Calculations on SiO₂ with a ReZr overlayer with r2SCAN meta-GGA (remark: a learned potential made the glass) yield a metal gate effective work function of 3.651 eV and a separated-electrode WF of 3.170 eV.
Calculations on HfO₂ with a crystalline Mo₃HfC₄ overlayer, with 4.5 interfacial O atoms per nm² with r2SCAN meta-GGA (remark: a learned potential made the glass; this method failed its lab check) yield a metal gate effective work function of 4.212 eV.
With r2SCAN meta-GGA, we obtain for ZrO₂ with a crystalline IrW overlayer, with 2 interfacial O atoms per nm² (remark: a learned potential made the glass; this method failed its lab check) a metal gate effective work function of 4.457 eV.
Calculations on HfO₂ with a crystalline Cr₃Pt overlayer with r2SCAN meta-GGA (remark: a learned potential made the glass; this method failed its lab check) yield a metal gate effective work function of 4.239 eV.
With r2SCAN meta-GGA, we obtain for ZrO₂ with a crystalline Ta₃MoN₄ overlayer, with 4.5 interfacial O atoms per nm² (remark: a learned potential made the glass; this method failed its lab check) a metal gate effective work function of 4.353 eV.
With r2SCAN meta-GGA, we obtain for Al₂O₃ with a largely disordered Y₃Ir overlayer (remark: a learned potential made the glass; this method failed its lab check) a metal gate effective work function of 3.333 eV.
With r2SCAN meta-GGA, we obtain for crystalline Ti3MoN4 on amorphous ZrO2 with 4.5 O/nm² between them (remark: a learned potential made the glass; this method failed its lab check) a metal gate effective work function of 4.841 eV.
Calculations on largely disordered PtZr on amorphous ZrO2 with r2SCAN meta-GGA (remark: a learned potential made the glass; this method failed its lab check) yield a metal gate effective work function of 3.975 eV.
Calculations on ZrO₂ with a Nb₃V overlayer with r2SCAN meta-GGA (remark: a learned potential made the glass; this method failed a lab check: effective work function on HfO₂) yield a metal gate effective work function of 3.925 eV.
Calculations on ZrO₂ with a Zn overlayer with r2SCAN meta-GGA (remark: a learned potential made the glass; this method failed a lab check: effective work function on HfO₂) yield a metal gate effective work function of 4.014 eV.
Calculations on Al₂O₃ with a crystalline Ta₃AlN₄ overlayer with r2SCAN meta-GGA (remark: a learned potential made the glass; this method failed its lab check) yield a metal gate effective work function of 3.774 eV.
Calculations on HfO₂ with a crystalline VN overlayer, with 4.5 interfacial O atoms per nm² with r2SCAN meta-GGA (remark: a learned potential made the glass; this method failed its lab check) yield a metal gate effective work function of 5.294 eV.
With r2SCAN meta-GGA, we obtain for Sr3Ta on amorphous HfO2 (remark: a learned potential made the glass; this method failed a lab check: effective work function on HfO₂) a metal gate effective work function of 3.300 eV.
With r2SCAN meta-GGA, we obtain for HfO₂ with a crystalline HfMoN₂ overlayer, with 7 interfacial O atoms per nm² (remark: a learned potential made the glass; this method failed its lab check) a metal gate effective work function of 5.119 eV.
With r2SCAN meta-GGA, we obtain for HfO₂ with a Hf₃Pt overlayer (remark: a learned potential made the glass; this method failed a lab check: effective work function on HfO₂) a metal gate effective work function of 3.399 eV.
With r2SCAN meta-GGA, we obtain for ZrO₂ with a crystalline Ti₃MoN₄ overlayer (remark: a learned potential made the glass; this method failed its lab check) a metal gate effective work function of 3.652 eV.
With r2SCAN meta-GGA, we obtain for HfO₂ with a Be₃Ta overlayer (remark: a learned potential made the glass; this method failed a lab check: effective work function on HfO₂) a metal gate effective work function of 3.610 eV.
Calculations on ZrO₂ with a crystalline W₃TiN₄ overlayer with r2SCAN meta-GGA (remark: a learned potential made the glass; this method failed its lab check) yield a metal gate effective work function of 3.845 eV.
With r2SCAN meta-GGA, we obtain for ZrO₂ with a crystalline Zr₃VN₄ overlayer, with 2 interfacial O atoms per nm² (remark: a learned potential made the glass; this method failed its lab check) a metal gate effective work function of 3.786 eV.
Calculations on Al₂O₃ with a largely disordered PbY overlayer, with 2 interfacial O atoms per nm² with r2SCAN meta-GGA (remark: a learned potential made the glass; this method failed its lab check) yield a metal gate effective work function of 3.673 eV.
Calculations on ZrO₂ with an AgGa overlayer with r2SCAN meta-GGA (remark: a learned potential made the glass; this method failed a lab check: effective work function on HfO₂) yield a metal gate effective work function of 3.972 eV.
With r2SCAN meta-GGA, we obtain for ZrO₂ with a Nb overlayer (remark: a learned potential made the glass; this method failed a lab check: effective work function on HfO₂) a metal gate effective work function of 3.892 eV.
With r2SCAN meta-GGA, we obtain for Al₂O₃ with a CuFe overlayer (remark: a learned potential made the glass; this method failed a lab check: effective work function on HfO₂) a metal gate effective work function of 4.047 eV.
Calculations on SiO₂ with a Co₃Nb overlayer with r2SCAN meta-GGA (remark: a learned potential made the glass) yield a metal gate effective work function of 4.123 eV, a separated-electrode WF of 4.158 eV and a W_sep (unrelaxed) of 1.255 J/m2.
Calculations on HfSiO₄ with a HfPt overlayer with r2SCAN meta-GGA (remark: a learned potential made the glass; this method failed a lab check: effective work function on HfO₂) yield a metal gate effective work function of 4.117 eV.
With r2SCAN meta-GGA, we obtain for crystalline TcW on amorphous HfO2 (remark: a learned potential made the glass; this method failed its lab check) a metal gate effective work function of 4.164 eV.
Calculations on HfO₂ with a CdTa overlayer with r2SCAN meta-GGA (remark: a learned potential made the glass; this method failed a lab check: effective work function on HfO₂) yield a metal gate effective work function of 3.666 eV.
With r2SCAN meta-GGA, we obtain for ZrO₂ with an AlSi₃ overlayer (remark: a learned potential made the glass; this method failed a lab check: effective work function on HfO₂) a metal gate effective work function of 3.712 eV.
With r2SCAN meta-GGA, we obtain for Al₂O₃ with a crystalline RuW overlayer, with 4.5 interfacial O atoms per nm² (remark: a learned potential made the glass; this method failed its lab check) a metal gate effective work function of 4.942 eV.
Calculations on HfSiO₄ with a crystalline MoV overlayer, with 2 interfacial O atoms per nm² with r2SCAN meta-GGA (remark: a learned potential made the glass; this method failed its lab check) yield a metal gate effective work function of 4.217 eV.
With r2SCAN meta-GGA, we obtain for Ru3Mg on amorphous ZrO2 (remark: a learned potential made the glass; this method failed a lab check: effective work function on HfO₂) a metal gate effective work function of 3.821 eV.
With r2SCAN meta-GGA, we obtain for HfO₂ with a largely disordered AlY overlayer, with 4.5 interfacial O atoms per nm² (remark: a learned potential made the glass; this method failed its lab check) a metal gate effective work function of 3.357 eV.